Simulation summary

compound & symmetry & system & theory & mean outward shift of the defect site's first shell of neighbours [Å] & largest shift of a host atom [Å] \\
\hline
CoCuAl$_{3}$ & R3m, No. 160 & neutral missing Al atom (VAl) (next to 3 Co), cell size N$_{atoms}$ = 35 & GGA-PBEsol & -0.109 & 0.164 \\
TaWMoSe6 & Cm & neutral Se vacancy (site 4 of 6), 27-atom cell & r2SCAN+rVV10 & 0.123 & 0.272 \\
RuCuAl$_{3}$ & I4mm, No. 107 & neutral Ru on the Cu site (RuCu), cell size N$_{atoms}$ = 25 & r²SCAN & -0.012 & 0.057 \\
Sn$_{2}$Ge$_{5}$ & P-1, No. 2 & neutral missing Sn atom (VSn) (next to 2 Ge and 2 Sn), cell size N$_{atoms}$ = 28 & r²SCAN & -0.425 & 0.505 \\
V$_{2}$ReMoS$_{8}$ & Pmm2, No. 25 & neutral Mo on the vanadium site (Mo$_{\mathrm{V}}$) (site 1 of 2), cell size N$_{atoms}$ = 24 & r2SCAN+rVV10 & 0.046 & 0.048 \\
Ti4MoIr3 & I4/mmm & neutral Ti vacancy, 32-atom cell & r²SCAN & -0.020 & 0.110 \\
La6Al2O & Fm-3m & neutral Al-on-La antisite, 36-atom cell & r²SCAN & -0.673 & 0.673 \\
In3Ga4AlAs8 & Amm2 & neutral Ga vacancy, 32-atom cell & GGA-PBEsol & -0.249 & 0.441 \\
CuGaCl2I2 & P1 & neutral I vacancy (site 2 of 2), 36-atom cell & r²SCAN & 0.388 & 0.985 \\
InGa7P2As6 & Cmm2 & neutral As-on-Ga antisite (site 1 of 5), 32-atom cell & r²SCAN & 0.136 & 0.151 \\
VMn$_{2}$Se$_{3}$ & Pm, No. 6 & neutral missing Se atom (Va$_{\mathrm{Se}}$) (next to 2 Mn and 2 V), cell size N$_{atoms}$ = 24 & rVV10 & -0.130 & 0.821 \\
Ca$_{2}$ScPt$_{4}$Si$_{3}$ & C222, No. 21 & neutral missing Si atom (VSi) (5-fold site), cell size N$_{atoms}$ = 30 & GGA-PBEsol & -0.003 & 0.090 \\
NbW2ReSe8 & Imm2, no. 44 & neutral Se monovacancy (site 2 of 4), 24 atoms/cell & r2SCAN+D3(BJ) & -0.058 & 0.081 \\
Co$_{5}$Ag$_{3}$ & P2/m, No. 10 & neutral missing Co atom (VCo) (site 2 of 3), cell size N$_{atoms}$ = 32 & GGA-PBEsol & -0.007 & 0.145 \\
Sn$_{2}$Pt$_{2}$S$_{5}$Se$_{3}$ & P3m1, No. 156 & neutral Se on the Pt site (SePt) (next to 6 S), cell size N$_{atoms}$ = 36 & HSE06+D3 & 0.128 & 0.141 \\
MgCdZn$_{4}$O$_{6}$ & P3, No. 143 & neutral missing O atom (VO) (next to 1 Cd, 1 Mg and 2 Zn), cell size N$_{atoms}$ = 36 & r²SCAN & -0.158 & 0.400 \\
Sr$_{2}$Zn$_{7}$In & P-4m2, No. 115 & neutral missing Zn atom (VZn) (site 1 of 5), cell size N$_{atoms}$ = 30 & r²SCAN & -0.045 & 0.195 \\
K$_{2}$CuIrH$_{6}$ & P-3m1, No. 164 & neutral missing Ir atom (VIr), cell size N$_{atoms}$ = 60 & r²SCAN & 0.393 & 0.590 \\
Pb$_{3}$SSe$_{2}$ & C2/c, No. 15 & neutral Se on the Pb site (SePb) (site 2 of 2), cell size N$_{atoms}$ = 36 & HSE06 & 0.050 & 0.390 \\
SrPd2Bi2 & P-1 & neutral Pd vacancy (9-fold site), 30-atom cell & r²SCAN & -0.008 & 0.130 \\
Na$_{3}$GaI$_{4}$ & I4/mmm, No. 139 & neutral Ga on the Na site (GaNa) (site 1 of 2), cell size N$_{atoms}$ = 32 & r²SCAN & 0.041 & 0.054 \\
YNbAsO & P4/nmm, No. 129 & neutral Y on the Nb site (YNb), cell size N$_{atoms}$ = 32 & r²SCAN & 0.102 & 0.130 \\
Zn$_{7}$Ga$_{3}$ & P-1, No. 2 & neutral Zn on the Ga site (ZnGa) (10-fold site), cell size N$_{atoms}$ = 30 & GGA-PBEsol & -0.040 & 0.093 \\
HfSnS$_{2}$Te$_{2}$ & P3m1, No. 156 & neutral Te on the S site (TeS) (site 1 of 4), cell size N$_{atoms}$ = 36 & rVV10 & 0.136 & 0.152 \\